Computed values

Crystal & Space group & System & Theory & Remark & Result \\
\hline
clean α-Al2O3(1-102) & - & O atom (in C5H7O2; bonded to C, and to Al of the surface; accepting an H bond from O; one of 2 alike) of reacted acetylacetone (enol) (split into C5H7O2 (on Al) and H (on O)), θ = 0.82 nm⁻² & r2SCAN on r2SCAN+rVV10 geometries & other products may be lower & Bader charge of O (ground state) -1.35 e; Bader charge of O (with the core hole, counting its charge) -0.79 e; adsorbate's gain of Bader electrons with the core hole (which overstates the charge transfer) 0.13; range of the initial-state O 1s shifts over the like atoms (highest less lowest) 0.24 eV \\
HfZrO4 & Pc & C on O's site next to Mg on Hf's site, polar orthorhombic phase, Hf and Zr in alternate (001) planes, charge -2, on the O site with 2 Hf at 2.04 to 2.14 Å and 1 Zr at 2.17 Å & r2SCAN meta-GGA & - & Bader charge of O (one atom 1.4 Å from the defect's centre) -1.22 e; Bader charge of O (one atom 2.3 Å from the defect's centre) -1.38 e; Bader charge of O (one atom 2.4 Å from the defect's centre) -1.32 e; Bader charge of Zr (one atom 2.6 Å from the defect's centre) 2.46 e; Bader charge of O (one atom 2.7 Å from the defect's centre) -1.37 e; Bader charge of O (one atom 2.9 Å from the defect's centre) -1.33 e \\
bare a-HfO2 surface & - & surface O atom (bonded to H and 2 Hf; donating an H bond to O; 0.2 Å above the adsorbate-free surface's top heavy atom) beside reacted EtOH (split into C2H5O (on Hf) and H (on O)), θ = 0.84 nm⁻² & r2SCAN on r2SCAN+rVV10 geometries & one small patch, and a learned potential made the glass; other products may be lower & Bader charge of O (ground state) -1.36 e; Bader charge of O (with the core hole, counting its charge) -0.82 e \\
pristine iridium (111) substrate & - & O atom (bonded to N) of intact adsorbed Co(CO)3(NO), θ = 0.98 nm⁻² & r2SCAN on r2SCAN+rVV10 geometries & at best metastable, as a reacted form is lower & Bader charge of O (ground state) -0.46 e \\
monoclinic ZrO2 & - & H_i-Y_Zr complex, charge 0, atom: O with 1 H at 0.98 Å, 2 Zr at 2.17 to 2.27 Å, 1 Y at 2.27 Å and 1 O at 2.58 Å, 1.0 Å from the defect & r2SCAN meta-GGA & - & Bader charge of O (ground state) -1.38 e; change in the Bader charge of O (from the perfect crystal) -0.08 e \\
OH-terminated β-Ga2O3(010) with 5.8 terminal and 5.8 bridging hydroxyls per nm² & - & surface O atom (bonded to H and Ga, and to Zr of the adsorbate; accepting an H bond from O; 0.5 Å below the adsorbate-free surface's top heavy atom) beside the adsorbed product of the step O-H* + ZrCp(NMe2)3 → O-Zr(C5H5)(NMe2)2* + HNMe2, θ = 0.73 nm⁻² & r2SCAN on r2SCAN+rVV10 geometries & the product may have lower forms & Bader charge of O (ground state) -1.29 e; Bader charge of O (with the core hole, counting its charge) -0.81 e \\
hexagonal La2O3 & P-3m1 & Si on La's site next to Si on La's site, charge 0, atom: O with 1 Si at 1.64 Å and 3 La at 2.51 to 3.27 Å, 1.6 Å from the defect & r2SCAN meta-GGA & - & Bader charge of O (ground state) -1.54 e; change in the Bader charge of O (from the perfect crystal) -0.18 e \\
ZrB2 & P6/mmm & one O atom captured by the Zr monovacancy, O coordinated by 2 B & r2SCAN meta-GGA & - & Bader charge of O -1.64 e; Bader volume of O 10.8 Å³ \\